First-principles data

According to revTPSS, Ni4SiGe3 (space group Pm) (+3% biaxial strain in the (010) plane, other dimensions held) has a calculated Eg of 0.0 eV.